At the hybrid DFT (HSE06) level, cadmium hydroxide fluoride (Cd(OH)F) (#160) shows a computed least direct gap of 4.00 eV.

According to DFT (r2SCAN), Ca3CdSe3S (#221) has a computed least direct gap of 0.41 eV.

At the hybrid DFT (HSE06) level, SrMgSn2O6 (R-3) shows a computed least direct gap of 4.50 eV.

At the hybrid DFT (HSE06) level, Cd(NH3)2F2 (#12) shows a computed least direct gap of 6.36 eV.